Formula & System & Method & Remark & Distance from B to its nearest bonded H neighbour [Å] & Longest B–H bond length [Å] & Δz above the uppermost heavy atom of the adsorbate-free surface [Å] \\
\hline
hydroxyl-terminated hexagonal La₂O₃(0001) with a surface OH density of 10.0 nm⁻² & B atom (in B2H6; bonded to 4 H) of reacted B2H6 (rearranged), θ = 0.83 nm⁻² & r²SCAN+rVV10 & one of several forms of this termination; the surface is metastable, as it has a lower form; other products may be lower & 1.20 & 1.30 & 1.4 \\